First-principles data

Ge(100)-(2×1), with one Cl on each dimer atom, etch step Br(g) → Br (on the site's own Ge), with none of the surface's bonds parted (the first reaction of Br• near the Ge-Ge dimer bond of (*Ge)2(*GeCl)GeCl), 1.28 nm² cell; r2SCAN+rVV10 (remark: its electronic state is in doubt; the etchant has already bound at the start; the saddle may be that of another motion); ZPE correction to the activation energy (from the start of the reaction path) -0.01 eV
reaction Pt(CH3)2(CO)2* → Pt(CH3)(CO)2* + CH3* on Si-terminated PtSi(011) (axes b < a < c) precovered with 17.7 Pt per nm², 1.58 nm² cell; harmonic transition-state theory on RPBE//rev-vdW-DF2 (remark: may be too fast, as any rise to the separated fragments isn't counted); log10 of the reactive uptake coefficient per gas-surface collision at T = 300 °C -3.9